HSE06-D3(BJ)//r²SCAN+rVV10 predicts that the etch step (*Ge)GeH3 + *Ge-H → *Ge + *Ge + GeH4(g) (GeH4 leaving, with a neighbour's H; once the site has reacted with 2 H2) on Ge(111) with a single hydrogen atom chemisorbed on each first-layer germanium atom (1.25 nm² cell) (remark: its k-points omit Γ, so the gap may be too wide; may include the relief of strain in an etched pit) has a theoretical band gap E_g of the thin slab after reaction (surface states included, any gas-phase product removed) of 0.58 eV, a highest occupied energy level of the slab relative to vacuum after the reaction step and removal of any gaseous product of -4.89 eV and a position of the slab's lowest empty electronic level after the step and loss of any gaseous product (vacuum level set to zero) of -4.31 eV.
r²SCAN+rVV10 gives a free-standing (0001) film of 7 cation layers cut from wurtzite (P63mc) AlN (2×2 cell, with 3 × (OH⁻ added on the positive face and H⁺ added on the negative face), doped with 1 Ga for Al per 33 Å² cell, dopants in the middle layers) (remark: not checked against measurements) a mean change on doping in the bond vectors of cation layer 1, counted from the polarization's positive face of 0.00 Å, a mean change on doping in the bond vectors of cation layer 2, counted from the polarization's positive face of 0.00 Å, a mean change on doping in the bond vectors of cation layer 3, counted from the polarization's positive face of 0.02 Å, a mean change on doping in the bond vectors of cation layer 4, counted from the polarization's positive face of 0.03 Å, a mean change on doping in the bond vectors of cation layer 5, counted from the polarization's positive face of 0.01 Å and a mean change on doping in the bond vectors of cation layer 6, counted from the polarization's positive face of 0.00 Å.
RPBE//rev-vdW-DF2 gives H2O* + O* → 2 OH* on the Si/Ti-terminated Ti5Si3(0001) surface (remark: not checked against measurements; the program warned about an electronic state; an adsorbed atom has sunk below the surface) a ΔE_r (each adsorbed species calculated separately) of -0.42 eV.
r²SCAN-D4//ωB97X-D3(BJ) gives SiH3N(CH3)2 + CH3SH → SiH3SCH3 + HN(CH3)2 (gas-phase protonolysis) (remark: the same calculation in ωB97M-V missed its lab check on activation energies; part of the path wasn't followed, so the barrier may be higher) an enthalpy barrier at 298 K with respect to the free reactants on the singlet potential energy surface of 48.3 kJ mol⁻¹.
PBEsol ΔSCF on r²SCAN+rVV10 geometries predicts that a Br atom (bonded to Ti, and to 3 Mo of the surface; one of 2 alike) of intact adsorbed TiBr4 on bare Mo(110) surface (coverage 0.89 per nm²) (remark: not checked against measurements; partly dissociated, with a bond stretched by over 18%; at best metastable, as a reacted form is lower) has a ΔBE(Br 3d5/2) vs. Br bonded to Ti in TiBr4(g) (adsorbate-free surface work function Φ added) of -1.36 eV.
binary-encounter-Bethe (BEB) theory on G0W0 levels//ωB97X-D3(BJ) predicts that gaseous GaCl3(NH3) (name: amminetrichlorogallium) (remark: not checked against measurements) has a total electron ionization cross section at 12 eV of 0.284 Å², a total electron ionization cross section at 15 eV of 2.55 Å², a total electron ionization cross section at 20 eV of 6.25 Å², a total electron ionization cross section at 30 eV of 11.2 Å², a total electron ionization cross section at 50 eV of 15.1 Å² and a total electron ionization cross section at 70 eV of 15.9 Å².
r²SCAN+rVV10 gives the reaction Si-CH3 + CH3OH → Si-OCH3 + CH4 of one molecule with one Si-CH3 bond in amorphous SiC:H with a hydrogen content of 42 at.% (simulation cell Si40C44H60) (at one 1.88 Å bond picked as typical, with the attacked Si bonded to 4 C, and the leaving C to 3 H and 1 Si at angles of 106°, 108° and 120° to the bond, with the molecule beside it, before it reacts) (remark: the glass is a bond-switching model) a separation between the Si under attack and the departing C of 1.88 Å, a d(Si–O) between the attacked atom and the O from the molecule of 4.30 Å, a distance of the transferred hydrogen atom from the molecule's oxygen atom of 0.98 Å and a separation between the departing carbon and the hydrogen being transferred of 2.90 Å.
BEEF-vdW on rev-vdW-DF2 geometries gives an ordered monolayer of the thiol C4H10S (R-SH → RS* + ½ H2, R = butyl) on bare (0001) surface of θ-TaN ending in an Ta layer (4.48 molecules per nm², 1 per cell) (remark: not checked against measurements) a work function of the bare surface of 5.26 eV.
HSE06 ΔSCF on r²SCAN geometries gives a Ga atom (with a share of the trapped electrons; neighbours O at 1.88, 1.91, 2.04 and 2.12 Å; nearest metal In at 2.75 Å; 2.75 Å from the defect) at interstitial H (charge -1; as a hydroxyl; nearest metals Zn at 2.4 Å, Zn at 2.4 Å, Zn at 2.4 Å, Ga at 2.6 Å and In at 2.7 Å) in non-crystalline In–Ga–Zn oxide with [In]:[Ga]:[Zn] = 5:1:6 (remark: not checked against measurements; a learned potential made the glass; it may ionize in a larger cell; metals trap two of the electrons, and in HSE06 such forms are almost never as stable as charge +1; includes a lasting rearrangement of the glass; without the cell's charged background, about 0.2 eV higher per unit of positive charge) a Ga 2p core-level binding energy shift relative to the Ga average in the defect-free film of -1.22 eV.
rev-vdW-DF2//r²SCAN+rVV10 gives aniline adsorbed on GaAs(100)-(2×2), ending in As dimers with one H each (coverage 0.78 per nm², intact) (remark: not checked against measurements) an E_ads (negative for stable adsorption) of -0.48 eV.
ωB97M-V/SMD//B3LYP-D4 predicts that the NH3-promoted hydrolytic scission of the Si-O bond in Si(OH)3-OGe(OH)3, modelling oxidized SiGe, in aqueous solution (3 further explicit waters, etchant at 1 mol/L, associative path) (remark: this method missed its lab check) has a relative Gibbs energy of the pre-reactive complex (25 °C, separated reactants as zero) of -1.1 kJ mol⁻¹, a G(TS1) − G(separated reactants) for Si–O bond formation with H transfer at 25 °C of 51.9 kJ mol⁻¹, a ΔG_IM relative to the sum of the isolated reactants (adduct intermediate, T = 25 °C) of 29.4 kJ mol⁻¹, a free energy of the second transition state (Si–O bond breaking) relative to the isolated reactants at 25 °C of 53.5 kJ mol⁻¹ and a ΔG_PC relative to isolated reactants (T = 25 °C) of 17.3 kJ mol⁻¹.
ωB97M-V//ωB97X-D3(BJ) gives the insertion SiH2I2(g) + GeH2(g) → GeH3SiHI2(g) an Eckart-barrier tunneling enhancement factor at the highest saddle point at 100 °C of 1, an Eckart-barrier tunneling enhancement factor at the highest saddle point at 200 °C of 1, an Eckart-barrier tunneling enhancement factor at the highest saddle point at 300 °C of 1 and an Eckart-barrier tunneling enhancement factor at the highest saddle point at 400 °C of 1.